GGA-PBE gives yttrium lutetium oxide (YLuO$_3$) (P3m1, no. 156) ((0001) plane strained biaxially by -1.5%) a lowest zone-centre optic mode frequency (negative when imaginary) of 114.2 1/cm, a mean high-frequency relative permittivity of 4.465, a polarization-averaged long-wavelength refractive index of 2.113 and a birefringence (n$_e$ − n$_o$) of -0.059.
GGA-PBE predicts that gallium aluminum arsenide (Ga$_3$AlAs$_4$) (P$\bar{4}$m2, no. 115) ((001) plane strained biaxially by -1%) has a lowest zone-centre optic mode frequency (negative when imaginary) of 65.40 1/cm.
GFN1-xTB (tight binding) gives B$_4$NPAs$_2$ (Pmm2, no. 25) a lowest zone-centre optic mode frequency (negative when imaginary) of -309.8 1/cm.
r2SCAN+D3(BJ)-ATM predicts that magnesium zinc sulfide (MgZn$_3$S$_4$) (P3m1, no. 156) has a lowest zone-centre optic mode frequency (negative when imaginary) of 51.94 1/cm, a mean high-frequency relative permittivity of 4.969, a polarization-averaged long-wavelength refractive index of 2.229 and a birefringence (n$_e$ − n$_o$) of -0.016.
PW91 gives Ga$_3$PAs$_2$ (Imm2, no. 44) (uniaxially strained by -2.25% along [001]) a lowest zone-centre optic mode frequency (negative when imaginary) of 75.80 1/cm.
MACE-MPA-0 (machine-learned potential) predicts that tungsten hafnium silicide (WHfSi$_2$) (Pmc2$_1$, no. 26) (remark: doubtful: it relaxed to a cell whose proportions differ from the given one's by over 8%) has a lowest zone-centre optic mode frequency (negative when imaginary) of 47.61 1/cm.
PBE+D3(BJ) predicts that BiSbSeTe2 (R3m) (at 6 GPa) has a lowest zone-centre optic mode frequency (negative when imaginary) of 56.51 1/cm.
PBE+SOC predicts that ZrSi2 (I4/mmm) has a lowest zone-centre optic mode frequency (negative when imaginary) of 165.7 1/cm.
GGA-PBEsol predicts that lithium niobite (P6$_3$/mmc, no. 194) ((11$\bar{2}$0) plane strained biaxially by +1%) has a lowest zone-centre optic mode frequency (negative when imaginary) of 64.41 1/cm, a mean high-frequency relative permittivity of 8.523 and a polarization-averaged long-wavelength refractive index of 2.919.
GGA-PBEsol gives cubic barium disilicide (P4$_1$32, no. 213) a lowest zone-centre optic mode frequency (negative when imaginary) of 54.50 1/cm.
MACE-MPA-0 (machine-learned potential) gives tantalum tungsten nitride (Ta$_5$WN$_3$) (Cm, no. 8) a lowest zone-centre optic mode frequency (negative when imaginary) of 74.86 1/cm.
GGA-PBEsol predicts that CuInSe2 (P3m1) (+1% biaxial strain in the (0001) plane) has a lowest zone-centre optic mode frequency (negative when imaginary) of 29.99 1/cm.
PET-OMat-S (machine-learned potential) predicts that BaS (P63/mmc) (+1.6% uniaxial strain along [1-100]) has a lowest zone-centre optic mode frequency (negative when imaginary) of 41.75 1/cm.
GFN1-xTB (tight binding) gives SnSi$_2$Ge$_3$ (Imm2, no. 44) (uniaxially strained by +1% along [001]) a lowest zone-centre optic mode frequency (negative when imaginary) of 52.09 1/cm.
SevenNet-l3i5 (machine-learned potential) predicts that Hf$_2$Pb$_2$N$_3$F$_3$ (Pmmm, no. 47) has a lowest zone-centre optic mode frequency (negative when imaginary) of -186.8 1/cm.
MACE-MPA-0 (machine-learned potential) predicts that GeSiC$_2$ (P3m1, no. 156) (ε$_{biax}$ = +3.6% in the (11$\bar{2}$0) plane, all other strains zero) has a lowest zone-centre optic mode frequency (negative when imaginary) of 191.4 1/cm.